Calculated properties

Formula & System & Method & Remark & IR intensity per cell summed over both in-plane directions [km/mol] \\
\hline
β-Si3N4(0001) with 6.0 NH2 and 6.0 NH per nm² & band of the twist of NH2 bonded to Hf and Si (mixed with the rock of NH2 bonded to Hf and Si; the lower in wavenumber of 2 such; one mode per cell) at the reacting site before the step N-HfCl2(NH2)* + NH3 → N-HfCl(NH2)2* + HCl (earlier: HfCl4 binds at N-H and loses Cl as HCl, then NH3 replaces the grafted group's Cl with NH2, releasing HCl), 1.5 nm² cell & GGA-PBEsol & not checked against measurements; rough, from few k-points & 46 \\